DFT results

Task: estimate the PBEsol result for Ge3SeTe2 (P3m1) (remark: doubtful).
Answer: direction-averaged hole mass m_h (harmonic mean) 0.078 mₑ

Q: What does r2SCAN give for Mg3Al2SiO8 (Cm, monoclinic) (+1% (010) biaxial strain, out-of-plane dimension fixed)?
A: The direction-averaged hole mass m_h (harmonic mean) is 3.475 mₑ, the E_strain is 2.004 meV/atom and the mean in-plane stress (negative in compression) is 3.668 GPa.

Task: estimate the r2SCAN result for Sr2Sn (Pnma, orthorhombic).
Answer: direction-averaged hole mass m_h (harmonic mean) 0.338 mₑ

Task: estimate the PBEsol result for CsRbI2O6 (Pm).
Answer: direction-averaged hole mass m_h (harmonic mean) 0.686 mₑ and optical transition energy (median) 7.013 eV

Q: What does HSE06 give for Mg6SnO8 (Fm-3m, cubic) ((001)-plane biaxial strain: +1.5%) (remark: doubtful)?
A: The direction-averaged hole mass m_h (harmonic mean) is 1.502 mₑ.

Q: What does rev-vdW-DF2 give for Te (P41, tetragonal) (remark: doubtful: the gap is so narrow that the bands may be inverted)?
A: The direction-averaged hole mass m_h (harmonic mean) is 0.331 mₑ.
Measurements on Te (P3121) find a hole mass of 0.19 m_e (density-of-states).

Task: estimate the r2SCAN result for C5H5ClIAs (P21/m, monoclinic) (remark: doubtful).
Answer: direction-averaged hole mass m_h (harmonic mean) 3.479 mₑ

Task: estimate the r2SCAN result for SrNb2O6 (P-31m, trigonal) (at a pressure of 7.5 GPa) (remark: doubtful).
Answer: direction-averaged hole mass m_h (harmonic mean) 1.123 mₑ